First-principles data

At the PBEsol on HSE06 geometries level, a Ge dangling bond (backed by three Ge) with N in place of the Ge (charge -2; 1.2 Å into the Ge from the interface; nearest its centre are N at 0.0 Å, Ge at 1.9 Å and Ge at 1.9 Å) in a stack of Al2O3 on Ge(001) (remark: atoms' shifts narrowly missed their lab check; one small model of the interface) shows an initial-state Ge 2p BE with the defect minus that without it, for one atom 3.6 Å from the defect center of -0.19 eV, an initial-state Ge 2p BE with the defect minus that without it, for one atom 3.8 Å from the defect center of -0.24 eV, an initial-state Ge 2p BE with the defect minus that without it, for one atom 3.9 Å from the defect center of -0.26 eV, an average initial-state Ge 2p BE shift due to the defect for 2 atoms 4.0 Å from its center of -0.18 eV, an initial-state Ge 2p BE with the defect minus that without it, for one atom 4.1 Å from the defect center of -0.28 eV and an initial-state O 1s BE with the defect minus that without it, for one atom 4.1 Å from the defect center of -0.21 eV.

According to harmonic transition-state theory on r2SCAN+rVV10//rev-vdW-DF2, the reaction Ni(dmap)2* → Ni(CH3N(CH3)CH2C(CH3)O)(dmap)* + H* on Al/Ni-terminated NiAl(110) precovered with 4.9 Al(CH3) per nm² (1.64 nm² cell, dmap: 1-dimethylamino-2-propoxide) (remark: the same calculation in rev-vdW-DF2 missed its lab check on clean surfaces' barriers; the barrier may be too high, as the path starts above the reactants' lowest state; any barrier to entering the layer is left out) has a log10 of the reactive uptake coefficient at 300 °C, excluding site blocking by the layer of -3.0.

According to HSE06 on r2SCAN geometries, an O atom (bonded to 4 Zn; 3.03 Å from the defect) at interstitial H (charge +1; as a hydroxyl; nearest metals Zn at 2.2 Å, Zn at 2.3 Å, Zn at 2.5 Å, Zn at 2.8 Å and Zn at 2.9 Å) in amorphous In-Zn-O with In:Zn = 1:5 (remark: such values missed their lab check; a learned potential made the glass) has a C_Q (e²qQ/h) of ¹⁷O of 3.21 MHz.

At the TASK level, an N vacancy near the interface of SiO2 on Si3N4 (model 2) (0.0 Å into the a-Si3N4 from interface 1) (remark: one site in one model; the same calculation in HSE06 missed its lab check) shows a 0/-1 trap level above the valence band edge of amorphous Si3N4 of 2.62 eV.

At the r2SCAN on HSE06 geometries level, Sc on Al's site next to interstitial N in wurtzite AlN (P63mc) (charge 0, spin 1/2, about Cs symmetry, nucleus: Al with 4 N at 1.87 to 1.90 Å, 4.57 Å from the atom with the most spin, mean of 2 alike) shows an aluminum-27 nuclear quadrupole coupling eQV_zz/h of -2.19 MHz and a spin density integrated over the atom's Voronoi cell of 0.002 electrons.

According to ωB97X-D3(BJ), the gas-phase formation of BF3 and CH4 from BF2CH3 and HF by protonolysis has a 298 K reaction entropy at 1 bar of -28.5 J/(mol K) and a ΔZPE of reaction of 4.4 kJ mol⁻¹.

According to LAK on r2SCAN geometries, an O atom (bonded to 1 In and 2 Ga; 3.33 Å from the defect) at an O vacancy (charge +2; the missing O was bonded to 1 In and 2 Ga; nearest metals In at 1.9 Å, Ga at 2.0 Å, Ga at 2.6 Å, Ga at 2.7 Å and In at 3.3 Å) in amorphous In-Ga-O with In:Ga = 1:5 (remark: such values missed their lab check; a learned potential made the glass; includes a lasting rearrangement of the glass) has a C_Q (e²qQ/h) of ¹⁷O of 5.58 MHz.

At the DD-PBE0 on HSE06 geometries level, a Ga_{Ge}-S_{Ge} pair in alpha-germanium (at the measured lattice, charge 0, spin 1/2, about C3v symmetry, nucleus: Ge with 4 Ge at 2.45 to 2.46 Å, 3.94 Å from the atom with the most spin, mean of 6 alike) (remark: the cell is far too small for this state; sensitive to the k-mesh; rough, as it's sensitive to the k-mesh; the isotropic part lacks core polarization) shows an isotropic ⁷³Ge hyperfine constant of -18.8 MHz and an anisotropic ⁷³Ge hyperfine coupling constant b (A∥ = a + 2b) of -0.42 MHz.

According to r2SCAN on HSE06 geometries, Ba on Hf's site next to Ta on Hf's site in monoclinic HfO2 (P21/c) (charge 0, spin 1/2, about C1 symmetry, nucleus: Ta with 7 O at 1.85 to 2.24 Å, part of the defect, 4.68 Å from the atom with the most spin) (remark: transition-metal guests' couplings missed their lab check; this charge is never the stable one; the isotropic part lacks core polarization; in a test radical the isotropic part was over 25% off the all-electron value) has an A_dip(¹⁸¹Ta) (A∥ = A_iso + 2A_dip) of 0.09 MHz.

According to optB88-vdW//rev-vdW-DF2, CH3CH(CH3)C(CH3)CH3/RuAl(110) with mixed Al/Ru termination (remark: the same calculation in rev-vdW-DF2 missed its lab check; some starts fell apart, so it may be short-lived) has an E_form using CH4 gas and H2 gas as references of 3.32 eV.

According to PBEsol on rescaled r2SCAN geometries, B diffusing interstitially in hexagonal tantalum disilicide (#180) (remark: not checked against measurements; by separate channels that join only at a higher energy) has a classical (001) in-plane migration barrier (no ZPE) of 1.99 eV and an energy barrier to diffusion parallel to the (001) plane with zero-point vibrational energy from r2SCAN of 1.96 eV.

At the r2SCAN+rVV10 level, the etch step (*Si)2(*SiH)Si(NH2) + HF(g) + HF(g) → (*Si)(*SiH)SiF(NH2) + *SiH + HF(g) (HF breaking the Si-Si back bond, with a second HF as the proton's relay) on Si(100)-(2×1) surface with one NH2 and one H per dimer (all NH2 on the same side of the dimer row) (simulation box with 1.18 nm² in-plane area) (remark: not checked against measurements) shows a co-adsorption energy of the two reactant molecules (negative if bound) of -1.70 eV, a net energy change from isolated reactants to isolated products of -0.75 eV, an energy of reaction for the most favourable site examined, with reactants and products at infinite separation of -0.95 eV and a ΔE_rxn from isolated reactants to adsorbed products (before desorption) of -1.15 eV.

According to PBEsol with a finer k-mesh on r2SCAN+rVV10 geometries, a shorted capacitor of wurtzite Al0.67Sc0.33N (0001) between Mo(110) electrodes (8 cation planes thick, ordered alloy with zigzag chains of the rarer cation, bcc Mo strained to fit the film, abrupt single-domain model, with Nb in place of the metal of the electrode's first plane at its top interface, at the top electrode) (remark: the same calculation in r2SCAN+rVV10 missed its lab check; includes any change in the interface's bonding) has a change in the interfacial barrier EC − EF on ferroelectric switching (P away from minus toward the electrode) of -0.62 eV.

At the r2SCAN-D4/SMD//B3LYP-D4 level, HF + Si(OH)3(SbH2) → SiF(OH)3 + SbH3 (in water) (undissociated species, c = 1 mol/L, pure H2O as implicit solvent only) (remark: checked against only a few measurements; the continuum hydrates HF too weakly) shows a free-energy change ΔG from reactants to products at 25 °C of -130.7 kJ mol⁻¹.

At the PBEsol on r2SCAN+rVV10 geometries level, a shorted capacitor of wurtzite Al0.67Sc0.33N (0001) between Ti-ended TiN(111) electrodes (8 cation planes thick, ordered alloy with zigzag chains of the rarer cation, rock-salt TiN strained to fit the film, abrupt single-domain model, with 1/3 N removed and 1/3 O added for each outermost cation at its top interface, at the bottom electrode) (remark: the same calculation in r2SCAN+rVV10 missed its lab check; the electrode is strained by up to 5.6%; a band edge may be pinned at the Fermi level; includes any change in the interface's bonding) shows a change in the interfacial barrier EC − EF on ferroelectric switching (P away from minus toward the electrode) of -1.06 eV.

At the LAK on r2SCAN geometries level, an H atom (of a hydroxyl; nearest O at 0.993 and 1.83 Å; its O has Ga at 1.90 Å (which has 5 O), Zn at 2.10 Å (4 O), Zn at 2.13 Å (4 O)) at interstitial H (charge +1; as a hydroxyl; nearest metals Ga at 2.3 Å, Zn at 2.4 Å, Zn at 2.5 Å, Zn at 2.5 Å and Ga at 2.9 Å) in amorphous InGaZnO4 of low density (5.53 g/cm³) (remark: such values missed their lab check, which had only other elements; a learned potential made the glass) shows a nuclear quadrupole coupling constant C_Q of ²H of 0.211 MHz and an asymmetry parameter of the nuclear quadrupole interaction of 0.10.

According to RPBE//r2SCAN+rVV10, a neutral N atom on Sb's site in clean AlSb (110) (slab model with a 1.61 nm² lateral cell) (remark: r2SCAN+rVV10 missed its lab check) has an E_seg (layer 6 → top layer), negative if favorable of -0.82 eV, an energy change on moving the atom from the sixth layer to the second layer of -0.60 eV, a ΔE_seg from layer 6 to layer 3, negative when the atom prefers layer 3 of 0.06 eV and an E_seg(6→4), negative = favourable of -0.10 eV.

At the r2SCAN level, the recoil ejection of MoN from the surface of initially bare Mo(110), then modified (added N: 7.2 per nm²) (kick along the outward normal to the group MoN as a whole with ligands that it shared with its neighbours, which has 10 Mo-Mo, 1 Mo-N and 2 N-Mo bonds to the surface and whose Mo lies 1.01 Å below the highest atom, 0.84 nm² cell at 0 K) shows a mean Mo-Mo bond length between it and the surface before the kick of 2.94 Å, a pre-recoil Mo–N bond distance between the kicked species and the surface of 1.97 Å, an average N-Mo bond length to the surface before the kick of 1.98 Å, a Mo–N distance inside the group before the recoil kick of 1.94 Å, a pre-recoil total Bader charge of the fragment of -0.37 e and a Bader effective charge of the struck molybdenum atom before momentum transfer of 0.72 e.

At the r2SCAN on HSE06 geometries level, a copper-for-boron substitution in cubic B1 N1 (F-43m, #216) (charge -1, spin 1/2, about Cs symmetry, nucleus: B with 4 N at 1.49 to 1.58 Å, 2.6 Å from the atom with the most spin) shows an e²qQ/h for ¹¹B of -0.69 MHz and a spin density integrated over the atom's Voronoi cell of -0.001 electrons.

At the binary-encounter-Bethe (BEB) theory on G0W0 levels//ωB97X-D3(BJ) level, gaseous AsH2(hmds) (name: (bis(trimethylsilyl)amino)arsine) (remark: this method missed its lab check) shows a σ_max (total electron-impact ionization) of 33.5 Å².

At the DD-RSH-CAM level, a Sn_{Te} center in cubic ordered Mg0.75Cd0.25Te (#215) (alloy with an ordered atomic arrangement) shows a shortest Sn–Te bond length, q = +4 of 2.94 Å, a tin displacement from the lattice site in the +4 charge state of 2.16 Å, a shortest Sn–Cd bond length, q = +2 of 2.85 Å, a tin displacement from the lattice site in the +2 charge state of 2.03 Å, a shortest Sn–Cd bond length, q = 0 of 2.79 Å and a tin displacement from the lattice site in the 0 charge state of 0.09 Å.

According to PBE0-D3(BJ)/SMD//B3LYP-D4 with no outer waters, [Pd(H2O)4]²⁺ + I⁻ = [PdI(H2O)3]⁺ + H2O in aqueous solution (remark: the same calculation in ωB97M-V/SMD missed its lab check; the method's mean absolute error on like measurements is 10.0 log units) has a log10 of the stability constant at 25 °C of 16.3.

According to HSE06, a La_{Zr}-V_{O} pair in ordered Hf0.5Zr0.5O2 (#7) (O position, neighbour shell 1 Hf + 2 Zr averaging 2.11 Å, spin moment 0 μB at q = +1, 1 μB at q = 0) (remark: from an extrapolated curve; such barriers missed their lab check, and real ones can be far lower) has a classical electron capture barrier at charge +1 from the configuration coordinate diagram of 0.07 eV.

According to PBEsol on HSE06 geometries, a Si dangling bond (backed by two Si and one O) (charge 0; spin moment 1 μB; 0.5 Å into the Si from the Si/SiO2 interface at the channel's lower face; nearest its centre are Si at 0.0 Å, O at 1.6 Å and Si at 2.3 Å) in a stack of ZrO2/SiO2 on Si(001) (remark: atoms' shifts narrowly missed their lab check; one small model of the interface) has an initial-state Si 2p BE with the defect minus that without it, for one atom 3.8 Å from the defect center of 0.00 eV, an average initial-state Si 2p BE shift due to the defect for 2 atoms 3.9 Å from its center of 0.00 eV, an initial-state Si 2p BE with the defect minus that without it, for one atom 4.1 Å from the defect center of 0.00 eV, an average initial-state O 1s BE shift due to the defect for 3 atoms 4.2 Å from its center of 0.00 eV, an initial-state Si 2p BE with the defect minus that without it, for one atom 4.2 Å from the defect center of 0.01 eV and an average initial-state Si 2p BE shift due to the defect for 2 atoms 4.3 Å from its center of 0.01 eV.

At the r2SCAN level, InAlP2 (P-4m2) with O on 1.56% of the P sites (3.4×10²⁰ cm⁻³) (ordered alloy, periodic array of neutral dopants, at the undoped r2SCAN lattice, no spin-orbit coupling) (remark: not checked against measurements) shows a calculated lowest majority-spin in-gap impurity band centre, E − E_VBM of 0.46 eV, a calculated lower edge of the lowest majority-spin in-gap impurity band relative to the VBM of 0.26 eV, a calculated upper edge of the lowest majority-spin in-gap impurity band above the VBM of 0.52 eV, an occupied fraction of the lowest majority-spin defect band in the energy gap of 100 %, a fraction on O of the lowest majority-spin impurity band in the gap of 11 % and a share on O's neighbours of the lowest majority-spin impurity band in the gap of 40 %.

According to rev-vdW-DF2, N diffusion into the stepped Ru(10-15) surface (9.9 N/nm² (10/cell), weakest-bound adatom, surface → subsurface (≤ 2.15 Å deep), most stable site of each, rest on the surface) (remark: not checked against measurements; metastable, as a structure with two adatoms bonded lies lower; rough, as the saddle is mainly a motion of other atoms; the saddle leads to a state with another adatom moved) has a change in the energy barrier on including zero-point energy of -0.02 eV and an attempt frequency at 300 °C of 7.5e+12 s⁻¹.

At the rev-vdW-DF2//r2SCAN+rVV10 level, the etch step (*O)2SiCl2 + HCl(g) → (*O)SiCl3 + *OH (HCl breaking the Si-O back bond; once the site has reacted with 1 HCl) on OH-terminated SiO2(101) (α-cristobalite, single silanols, 4.9 OH nm⁻²) (simulation box with 1.63 nm² in-plane area) (remark: r2SCAN+rVV10 missed its lab check on barriers) shows a reaction barrier measured from the adsorbed initial state of 1.71 eV, an E(TS) − E(separated reactants) of 1.29 eV and a ΔE‡_rev of 0.64 eV.

According to r2SCAN, a W_{i} center in rutile germanium dioxide (#136) (lowest-energy state along the hop path) (remark: a rival form or path lies close; not checked against measurements) has a relaxation volume ΔV_rel of the +3 charge state, Fermi energy at the valence band edge of 31.0 Å³ and a relaxation volume for q = +3, EF at the CBM of 55.7 Å³.

At the HSE06 level, a C_{O}-Ga_{Al} pair in alpha-alumina (charge 0, spin 1, about C1 symmetry, nucleus: Al with 5 O at 1.85 to 1.99 Å and 1 C at 1.94 Å, 1.94 Å from the atom with the most spin) (remark: the isotropic part lacks core polarization) shows an isotropic ²⁷Al HFCC of 8.95 MHz and a ²⁷Al anisotropic hyperfine constant b (A∥ = a + 2b) of 4.18 MHz.

According to optB88-vdW//rev-vdW-DF2, the reaction Ti(N(CH3)2)2Cl2* → Ti(N(CH3)2)2Cl* + Cl* on Al-terminated γ-TiAl(110) precovered with 6.6 H per nm² (slab area 1.37 × 10⁻¹⁴ cm² per cell) (remark: the same calculation in rev-vdW-DF2 missed its lab check on clean surfaces' barriers; the layer rearranges into a lower form than its reference; counts from the reactant's rearranged layer) has an activation energy from the adsorbed reactant of 0.54 eV.

At the r2SCAN with HSE06 band edges level, Ce on Ga's site in zinc-blende GaP (F-43m) (remark: such peaks were too low in GaN; not checked against measurements) shows an Eem (radiative e⁻ capture, initial charge +1) of 1.61 eV.

According to r2SCAN, a Ti_{Si}-H_{i} pair in β-silicon nitride (#176) (most stable geometry for each charge state) (remark: not checked against measurements) has a relaxation volume ΔV_rel of the +1 charge state, Fermi energy at the valence band edge of 8.9 Å³, a relaxation volume for q = +1, EF at the CBM of 11.2 Å³, a strain derivative of the defect formation energy, dE_f/dε, for biaxial tension in the (001) plane, q = +1, EF at the VBM of -208 meV/%, a strain derivative of the defect formation energy for uniaxial stress along [100] (tensile strain positive), charge state +1, EF at the VBM, minimum over defect orientations of -88 meV/% and a strain coefficient of the formation energy (tension positive) for uniaxial loading along [100] with free lateral relaxation, most positive over orientations, charge +1, Fermi level at EV of -43 meV/%.